Calculated properties

Tl3BiO3 (P31m) by rev-vdW-DF2 => E<sub>form</sub> -0.74 eV per atom
Ga<sub>2</sub>B<sub>3</sub>P<sub>5</sub>O<sub>20</sub> (C2) by DFT (r2SCAN) => E<sub>form</sub> -2.40 eV per atom
AgGaSe2 (P-4m2) by r²SCAN+rVV10 => E<sub>form</sub> -0.48 eV per atom [measured: AgGaSe2 (I-42d): formation enthalpy -239.4 kJ/mol (298 K, EMF)]
Mg4Ni3O5(OH)2F2 (P3m1) by r²SCAN+U => E<sub>form</sub> -2.25 eV per atom
TlCrS2 (P-3m1) by r²SCAN+rVV10 => E<sub>form</sub> -0.85 eV per atom
Co<sub>7</sub>U<sub>4</sub>Si<sub>6</sub> (Im-3m), no spin by DFT (r2SCAN) => E<sub>form</sub> -0.24 eV per atom
CaCs<sub>2</sub>H<sub>4</sub> (I4/mmm) by DFT (r2SCAN) => E<sub>form</sub> -0.45 eV per atom
Co<sub>2</sub>LaB<sub>2</sub> (I4/mmm) by DFT (r2SCAN) => E<sub>form</sub> -0.44 eV per atom
Bi<sub>2</sub>Tl<sub>3</sub>Cs<sub>3</sub> (Cmcm) by DFT (PBE) => E<sub>form</sub> -0.29 eV per atom
MnTiSb<sub>2</sub> (P-3m1) by DFT (r2SCAN) => E<sub>form</sub> -0.41 eV per atom
Os2TiSi (Fm-3m) by DFT (PBE) => E<sub>form</sub> -0.60 eV per atom
CoSe (P6<sub>3</sub>/mmc) by DFT-LDA => E<sub>form</sub> -0.25 eV per atom [measured: formation enthalpy -14.6 kcal/mol, or -0.317 eV/atom (298 K)]
HgCuZr<sub>2</sub> (Fm-3m) by DFT (r2SCAN) => E<sub>form</sub> -0.10 eV per atom
Tl<sub>2</sub>CO<sub>3</sub>·H<sub>2</sub>O (C2) by DFT (r2SCAN) => E<sub>form</sub> -1.13 eV per atom
ReMnNdO<sub>6</sub> (P2<sub>1</sub>) by r²SCAN+U => E<sub>form</sub> -2.52 eV per atom
Sb<sub>2</sub>Te<sub>2</sub>S (Pm) by r²SCAN+rVV10 => E<sub>form</sub> -0.16 eV per atom
monoclinic wolframite NbScO<sub>4</sub> by DFT (PBE) => E<sub>form</sub> -3.07 eV per atom
Li<sub>2</sub>Fe<sub>2</sub>P<sub>3</sub>O<sub>11</sub> (P1) by r²SCAN+U => E<sub>form</sub> -2.32 eV per atom
Rh<sub>2</sub>MnNb (Fm-3m) by DFT (r2SCAN) => E<sub>form</sub> -0.47 eV per atom
WZnSr<sub>2</sub>O<sub>6</sub> (P2<sub>1</sub>/c) by DFT (r2SCAN) => E<sub>form</sub> -2.71 eV per atom
Bi<sub>2</sub>SmO<sub>4</sub>Cl (P4/mmm) by DFT (PBE) => E<sub>form</sub> -1.99 eV per atom
NiKO<sub>2</sub> (P2/m) by r²SCAN+rVV10 => E<sub>form</sub> -1.24 eV per atom
Cs2LiScBr6 (P-3m1) by DFT (r2SCAN) => E<sub>form</sub> -2.02 eV per atom
CrCu<sub>2</sub>O<sub>5</sub> (I4<sub>1</sub>/a) by r²SCAN+U => E<sub>form</sub> -1.18 eV per atom
(C<sub>4</sub>H<sub>8</sub>O<sub>2</sub>)(Br<sub>2</sub>)<sub>2</sub> (C2/m) by r²SCAN+D4 => E<sub>form</sub> -0.24 eV per atom
SnTi<sub>2</sub>S<sub>5</sub> (C2/m) by r²SCAN+rVV10 => E<sub>form</sub> -1.22 eV per atom
VO<sub>2</sub> (R-3) by DFT (r2SCAN) => E<sub>form</sub> -2.51 eV per atom [measured: VO2 (P21/c): formation enthalpy -717.6 kJ/mol, or -2.479 eV/atom (298.15 K)]
VCsF<sub>3</sub> (R-3m) by r²SCAN+rVV10 => E<sub>form</sub> -3.12 eV per atom
ZrRaS<sub>3</sub> (Cmc2<sub>1</sub>) by r²SCAN+rVV10 => E<sub>form</sub> -2.08 eV per atom
Ni<sub>4</sub>MnLa (F-43m) by DFT (r2SCAN) => E<sub>form</sub> -0.20 eV per atom [measured: Ni4MnLa (P6/mmm): formation enthalpy -32 kcal/mol (298 K, aluminum solution calorimetry)]
half-Heusler BiIrHf by DFT (PBE) => E<sub>form</sub> -0.58 eV per atom
Nb<sub>2</sub>TeSeBr<sub>6</sub> (P2) by r²SCAN+D4 => E<sub>form</sub> -0.95 eV per atom